Computed values

* charge-compensated La/Gd co-doped polar orthorhombic ZrO2 (Pca2_1) with La on 3.12% and Gd on 3.12% of cation sites and vacancies on 1.56% of O sites, zero stress, one Zr30LaGdO63 SQS supercell, best unconstrained minimum-energy path found for switching 32 f.u.: LDA (remark: not checked against measurements) switching barrier 27.2 meV per formula unit
* the reaction CH* → C* + H* on Ni/Si-terminated NiSi(111): harmonic transition-state theory on RPBE//rev-vdW-DF2 (remark: the surface itself rearranges) log10 of the backward rate constant in s⁻¹ (300 °C, per site at unit coverages) 2.1
* first intermediate in the aqueous oxidation of the Ge-Sn bond of GeF3-SnH3 (a cluster model of GeSn) by H2O2, 3 further explicit waters, etchant at 1 mol/L, multistep oxidation; at this point: with the bond whole: B3LYP-D4/C-PCM Ge-Sn distance (bond to the leaving group) 2.933 Å
* Si(110), with one F on each top Si atom, etch step (*Si)SiF3 → *SiF + SiF2(g) (SiF2 leaving; once the site has reacted with 2 F2), 1.25 nm² cell: HSE06-D3(BJ)//r2SCAN+rVV10 with a CCSD(T) cluster correction (remark: r2SCAN+rVV10 missed its lab check on barriers) activation barrier 1.72 eV
* pristine Ru(0001), (1,3-cyclohexadiene)(p-cymene)ruthenium adsorbed on a full inhibitor layer of bis(dimethylamino)dimethylsilane (bound by SiMe2(NMe2)2 → SiC6H17N2* + ½ H2; 1.9 per nm²), supercell area 1.57 nm², p_gas = 10 Pa: transition-state theory on rev-vdW-DF2//r2SCAN+rVV10 (remark: not checked against measurements; with estimated vibrations) log10 of the equilibrium fractional coverage by the intact molecule, ignoring reactions (250 °C) -9.8
* a free-standing (101) film of 5 cation layers cut from tetragonal (P42/nmc) ZrO2, indexed on a 3.6 × 3.6 × 5.2 Å cell, with 4 × (O replaced by 2 F) on each face per 45 Å² cell: r2SCAN+rVV10 (remark: not checked against measurements; it may have no barrier to the lower form; only metastable) mean bond length of F bound to 1 cation (at the surface) 1.87 Å, mean Bader charge of F bound to 1 cation (at the surface) -0.64 e, mean bond length of F bound to 2 cations (at the surface) 2.17 Å, mean Bader charge of F bound to 2 cations (at the surface) -0.76 e, mean bond length of F bound to 3 cations (at the surface) 2.27 Å, mean Bader charge of F bound to 3 cations (at the surface) -0.78 e
* gaseous AsCl3, name: arsenic trichloride: CCSD(T)//ωB97X-D3(BJ) (remark: not checked against measurements) adiabatic ionization energy 10.36 eV, adiabatic electron affinity 1.72 eV, anion vertical detachment energy 3.83 eV
* ScPtIn (P-62m), r2SCAN lattice parameters and atomic positions: PBEsol + Boltzmann transport with a constant mean free path (remark: the same calculation in r2SCAN missed its lab check; so anisotropic that a polycrystal's value can lie far from the mean) ordinary weak-field Hall coefficient at 295 K (negative if electron-like) (field along a) 2.17 ×10⁻¹⁰ m³/C, ordinary weak-field Hall coefficient at 295 K (negative if electron-like) (field along c) 9.40 ×10⁻¹⁰ m³/C, ordinary weak-field Hall coefficient at 295 K (negative if electron-like) (averaged over directions) 4.58 ×10⁻¹⁰ m³/C
* gaseous NHF, name: fluorohydridonitrogen: ωB97M-V without VV10//ωB97X-D3(BJ) (remark: not checked against measurements) mean static electronic polarizability 1.96 Å³
* Si DB backed by three Si atoms near the Si(001)/Si2N2O interface, 1.0 Å into the Si from interface 2, total charge -1, reaction: Si-H + H in a bond of the channel → bare Si + H2: r2SCAN + harmonic transition-state theory (remark: one path at one site in one model; the bonds that change differ from those named; only H's modes are counted, with one too many at the saddle; no tunnelling; the same calculation in HSE06 missed its lab check) kinetic isotope effect on the forward rate, hydrogen over deuterium (at 125 °C) 1.2, kinetic isotope effect on the forward rate, hydrogen over deuterium (at 400 °C) 1.1
* anatase TiO2 (I41/amd), sodium interstitial (Na(i)), in the most stable geometry along its diffusion pathway: PBEsol (remark: not checked against measurements) relaxation volume (charge +1, Fermi level at the valence band top) 7.3 Å³, relaxation volume (charge +1, Fermi level at the conduction band bottom) 6.1 Å³
* the gas-phase dissociative ionization e⁻ + PtF5 → PtF4⁺ + F + 2 e⁻: ωB97M-V//ωB97X-D3(BJ) (remark: not checked against measurements; far from the other functionals) thermochemical threshold energy at 0 K 14.05 eV